First-principles data

## Zr4Ni2Ga5 in P2/m
r²SCAN results
mean Bader basin volume (Zr): 14.9 Å³
mean Bader basin volume (Ni): 15.9 Å³
mean Bader basin volume (Ga): 19.7 Å³

## CsKC4N6 in C2/c
r²SCAN results
mean Bader basin volume (Cs): 37.8 Å³
mean Bader basin volume (K): 21.1 Å³
mean Bader basin volume (C): 7.7 Å³
mean Bader basin volume (N): 21.1 Å³

## Ba3LuB9O18 in P63/m
r²SCAN results
mean Bader basin volume (Ba): 24.7 Å³
mean Bader basin volume (Lu): 11.9 Å³
mean Bader basin volume (B): 1.5 Å³
mean Bader basin volume (O): 15.3 Å³

## GeAsP in P1
r²SCAN+rVV10 results
mean Bader basin volume (Ge): 20.9 Å³
mean Bader basin volume (As): 24.6 Å³
mean Bader basin volume (P): 21.7 Å³